{"formula": "BaSrYNbO6", "sg": "P-1", "xc": "r2SCAN shifted to the HSE06 gap", "n(0)": 2.03, "high-frequency dielectric constant": 4.13, "real part of the complex refractive index at 589 nm": 2.08, "birefringence in the long-wavelength limit": 0.016, "birefringence at 589 nm": 0.017, "Abbe number": 31}